Task: estimate the r2SCAN result for the Si_Zr-Hf_Zr complex in monoclinic zirconia (charge 0, atom: O with 1 Si at 1.64 Å, 1 Zr at 2.19 Å and 1 Hf at 2.21 Å, 1.6 Å from the defect).
Answer: Bader charge of O (ground state) -1.50 e and change in the Bader charge of O (from the perfect crystal) -0.20 e